Crystal	Space group	System	Theory	Remark	Result
disilicon dinitride oxide (Si2N2O)	#36	sinoite, c < b < a, (001) plane sheared along [110], other stress components allowed to relax	r²SCAN	-	true (Cauchy) shear stress when sheared by 1.4% 1.06 GPa; true (Cauchy) shear stress when sheared by 3.5% 2.66 GPa; true (Cauchy) shear stress when sheared by 7% 5.30 GPa; true (Cauchy) shear stress when sheared by 10.5% 7.92 GPa; true (Cauchy) shear stress when sheared by 14% 10.5 GPa; true (Cauchy) shear stress when sheared by 17.5% 13.0 GPa
elementary step Ir(CO)* → CO* + Ir* on an Si-terminated IrSi(011) slab (lattice setting b < a < c) carrying 15.3 preadsorbed Si per nm²	-	surface cell area 1.57 nm²	optB88-vdW//rev-vdW-DF2	this method puts whole depositions too far uphill; the surface itself rearranges; the layer rearranges into a lower form than its reference; an adsorbed state may be short-lived; the layer is metastable	ΔE of reaction with adsorbates at infinite separation 0.27 eV
Ga at the Al(111)/TiN(111) coincidence interface with Ti-terminated TiN	-	area per solute 0.90 nm², supercell with 13:12 surface cells, rotation angle 16.1°, in-plane strains in TiN of -1.7% and -1.7%	r²SCAN	not checked against measurements; an idealized interface, with no sites tried inside the TiN; the fracture surfaces are metastable; the conductor would break within itself first	surface segregation energy, substitutional solute in bulk Al to the Al fracture surface, negative if bound -0.47 eV
gaseous ZrF4(thf)	-	name: tetrafluoro(tetrahydrofuran)zirconium	binary-encounter-Bethe (BEB) theory on G0W0 levels//ωB97X-D3(BJ)	not checked against measurements	electron-impact TICS at 100 eV 20.1 Å²; electron-impact TICS at 200 eV 17.3 Å²; electron-impact TICS at 500 eV 10.9 Å²; electron-impact TICS at 1000 eV 6.81 Å²
SiO2 on (110)-oriented Si	-	Si dangling bond (backed by three Si, a centre of the Pb family) with P in place of the Si near the interface, located in Si, interface 2 at a distance of 0.8 Å	r²SCAN	one site in one model; shallow levels aren't counted	defect charge stable across the Si bandgap 0.00 e
alpha-Al2O3	R-3c	C on Al's site next to Si on Al's site, charge +1, spin 1/2, about C3 symmetry, nucleus: Si with 6 O at 1.77 to 1.87 Å, part of the defect, 3.58 Å from the atom with the most spin	r²SCAN on HSE06 geometries	-	Voronoi atomic spin population ρ 0.000 electrons
otherwise clean InAs(110) surface	-	reaction SH* → S* + H* (decomposition of an adsorbed fragment; the group's H moves to a surface As atom that is three or more bonds from its site, and its S atom bonds to a surface In atom that is two bonds from its site) at two bonded surface atoms (In-SH and As-H), 1.57 nm² surface cell	r²SCAN+rVV10	not checked against measurements	reaction energy, E(products) − E(reactants) 0.91 eV; E_rxn to the product, at the best site located 0.74 eV
zinc(II) oxide (ZnO)	-	substitutional N on the O site, charge 0, 1 unpaired e⁻, defect conc. 1E20/cm³	HSE06 (partly with r²SCAN force constants) + T-matrix and Boltzmann transport	the same calculation in r2SCAN missed its lab check; leaves out scattering by the defect's spin or reorientation; the change in the bonds probably reaches beyond the atoms calculated; the longest shear waves are probably too slow	mean phonon-defect scattering rate at 0.5 THz (mass perturbation only) 9.8e-06 ns⁻¹; mean phonon-defect scattering rate at 1 THz (mass perturbation only) 0.00014 ns⁻¹
bare Ge(100), with buckled dimers (p(2×2))	-	O atom (bonded to C, and to Ge of the surface) of intact adsorbed acetone, coverage 0.78 per nm²	r²SCAN on r²SCAN+rVV10 geometries	-	Bader charge on O in the ground state -1.15 e; O Bader charge (core-hole state, incl. hole charge) -0.71 e; increase in the adsorbate's Bader electron population with the core hole (an overestimate of the charge transfer) 0.48
an O vacancy with added S near the interface of amorphous HfO2 on amorphous SiO2	-	0.3 Å into the amorphous HfO2 from interface 1	r²SCAN	one site in one model; not checked against measurements	sulfur binding energy (positive when bound, relative to the free atom) for a charge-conserving reaction at q = +1 3.58 eV; sulfur binding energy (positive when bound, relative to the free atom) for a charge-conserving reaction at q = 0 5.05 eV; detachment energy of sulfur as a free atom when the Fermi level lies at the conduction band edge of amorphous HfO2 5.17 eV
gaseous SnCl3I	-	name: trichloroiodotin	G0W0@ωB97X-D3(BJ)//ωB97X-D3(BJ)	not checked against measurements	BE of occupied level 2 (levels counted from the highest, degeneracies grouped) 11.9 eV; BE of occupied level 3 (levels counted from the highest, degeneracies grouped) 12.2 eV; BE of occupied level 4 (levels counted from the highest, degeneracies grouped) 12.6 eV; BE of occupied level 5 (levels counted from the highest, degeneracies grouped) 13.6 eV; BE of occupied level 6 (levels counted from the highest, degeneracies grouped) 14.1 eV; BE of occupied level 7 (levels counted from the highest, degeneracies grouped) 17.2 eV
titanium monocarbide (TiC)	#225	O trapped at a vacancy of Ti, V_Ti-trapped O, 5 Ti/2 C coordination, host C relaxed away from lattice sites, V_Ti formation counted, referenced to O2(g) and pure Ti	RPBE on rescaled r²SCAN geometries	not checked against measurements	solution energy E_sol excluding zero-point energy 1.19 eV; solution energy E_sol with r²SCAN ZPE 1.23 eV